At the r2SCAN+rVV10 level, the Bi_Si defect in SiO2 [I-42d, no. 122] (sublattice concentration 1/16) shows a total spin moment per cell of 1 μ_B and a largest on-site spin moment of 0.172 μ_B.
According to r2SCAN, the Sr_K defect (next to 6 Cl) in K5AuCl4 [C2/m, no. 12] (sublattice concentration 1/25) (remark: doubtful) has a total spin moment per cell of 0.497 μ_B and a largest on-site spin moment of 0.018 μ_B.